First-principles data

Q: What does r²SCAN give for Mg2Ta2O5 (P-1)?
A: The mass density is 8.05 g/cm^3, the E_compound − E_competing phases is 109 meV atom⁻¹ and the crystal binding energy relative to isolated atoms is 6.45 eV atom⁻¹.

Q: What does r2SCAN+U give for LiCuMnGeO4 (No. 82)?
A: The mass density is 4.64 g/cm^3.

Task: estimate the derived from diffusion Monte Carlo on cohesion (with LDA's fixed nodes) and from the RPA on formation and cohesion (on r2SCAN's orbitals) result for Be5Te3Se2 (No. 119).
Answer: cohesive energy missed by the RPA 0.15 eV atom⁻¹

Q: What does r²SCAN give for LaGaSiO5 (P-1) (no spin)?
A: The atomic volume is 12.4 Å^3/atom.

Q: What does the RPA on formation and cohesion (on r2SCAN's orbitals) give for NbBe12 (No. 226)?
A: The RPA cohesive energy is 3.54 eV atom⁻¹ and the formation energy E_f at the RPA level is -0.06 eV atom⁻¹.
As measured, NbBe12 (I4/mmm) has a formation enthalpy of -29.8 kcal/mol (298 K).

Task: estimate the r2SCAN+U result for Fe4In2O9 (No. 167).
Answer: mass density 5.79 g/cm^3 and E_compound − E_competing phases 39 meV atom⁻¹

Q: What does r2SCAN+rVV10 give for Al2HfSe5 (No. 11)?
A: The ΔH_f is -1.18 eV atom⁻¹.

Q: What does r²SCAN give for V3Mn6C (No. 139)?
A: The elastic shear modulus is 84 GPa and the modulus of elasticity is 202 GPa.